First-principles data

compound & symmetry & system & functional & remark & result \\
\hline
orthorhombic CaCd$_3$O$_4$ & Cmmm & +0.5% biaxial strain in the (001) plane & B1WC & - & theoretical minimum direct band gap 1.352 eV \\
tetragonal Bi$_2$O$_2$Se & I4/mmm & +0.75% shear strain between [001] and [100] & LDA (VWN) & - & theoretical minimum direct band gap 1.359 eV \\
TlYbO2 & R-3m & - & HSE & 4f levels left out & theoretical minimum direct band gap 2.186 eV \\
InScB2N4 & P3m1 & - & HSE03 & - & theoretical minimum direct band gap 2.192 eV; median optical transition energy 7.584 eV \\
monoclinic C$_7$H$_8$N$_4$Te & P2$_1$ & -3% biaxial strain in the (010) plane & HSE06+D3 & - & theoretical minimum direct band gap 2.387 eV \\
SrZrTeO6 & P312 & at 6 GPa & HLE17 & - & theoretical minimum direct band gap 3.644 eV \\
Cd3Be2Se5 & Imm2 & - & LDA & - & theoretical minimum direct band gap 0.973 eV \\
S & Cmcm & - & HSE06+D3 & - & theoretical minimum direct band gap 2.057 eV; harmonic mean of the directional hole effective masses 1.396 m_e \\